Simulation summary

* amorphous In-Ga-O with In:Ga = 1:1, In atom (bonded to 5 O at 2.08 to 2.33 Å), non-defective cell, melt-quench realization 6: r²SCAN with semicore states (remark: such values missed their lab check, which had only other elements; a learned potential made the glass) quadrupole coupling C_Q of ¹¹⁵In -193 MHz
* As on Si's site near the interface of SiO2 on Si3N4, 1.1 Å into the amorphous SiO2 from interface 2, at a site bonded to 1 N + 3 O: TASK (remark: one site in one model; shallow levels aren't counted) stable charge with the Fermi level at the VBM of amorphous Si3N4 1 e, stable charge with the Fermi level at the CBM of amorphous Si3N4 -1 e